Calculated properties

| Compound | Symmetry | System | Method | Computed E_g [eV] |
|---|---|---|---|---|
| InV2N | P63/mmc, No. 194 | - | v2-sregTM | 0.00 |
| AlIn2Sb3 | I4/mmm, No. 139 | uniaxially strained by -1.5% along [110] | DFT-PBEsol | 0.00 |